First-principles data

formula, symmetry, method, N(EF) [per eV per atom]
calcium actinium tin nitride (Ca2AcSnN), P4/mmm, r2SCAN+rVV10, 0.026
intermetallic TiTaNbRh, F-43m, r2SCAN, 0.95
ordered NiPdSn0.5Si0.5, P4mm, r2SCAN, 0.19
KCe2S4, Pnma, r2SCAN+rVV10, 1.55
intermetallic Ca2Mg3Ag, P63/mmc, r2SCAN, 0.66
hafnium rhodium phosphide (HfRh5P), P4/mmm, r2SCAN, 0.52
intermetallic PtAgAu, C2/m, r2SCAN, 0.37
intermetallic Cu2PdSn, Pmmn, r2SCAN, 0.35